bare C54-TiSi2(001), surface Ti atom (bonded to 8 Si, and to F of the adsorbate; 0.1 Å above the adsorbate-free surface's top heavy atom; one of 3 alike) beside reacted TaF5 (split into F4Ta (on Si and Ti) and F (on Ti)), coverage 0.64 per nm² / r²SCAN on r²SCAN+rVV10 geometries (remark: the thin slab distorts; the surface is metastable, as it has a lower form; other products may be lower) / Bader charge of Ti (ground state) 1.39 e / Bader charge of Ti (with the core hole, counting its charge) 0.99 e / range of the initial-state Ti 2p3/2 shifts over the like atoms (highest less lowest) 0.13 eV
hydroxylated anatase TiO₂(001) surface (4.7 terminal OH/nm²), surface Ti atom (bonded to 4 O, and to O of the adsorbate; 1.6 Å below the adsorbate-free surface's top heavy atom) beside the adsorbed product of the step OH* + HCOOH → O2CH* + H2O, adsorption density 0.78 nm⁻² / r²SCAN on r²SCAN+rVV10 geometries (remark: the real surface's full reconstruction is left out; the product may have lower forms) / Bader charge of Ti (ground state) 2.27 e / Bader charge of Ti (with the core hole, counting its charge) 2.09 e